{"compound": "FeIr6Co", "space_group": "P4/mmm", "method": "MACE-MPA-0 (machine-learned potential)", "remark": "not the ground state", "formation energy [eV per atom]": 0.00}
{"compound": "HfNb₇C₂N₆", "space_group": "Pmm2", "system": "-2.4% biaxial strain in the (100) plane", "method": "PET-OMat-S (machine-learned potential)", "volume [Å³ per atom]": 10.8}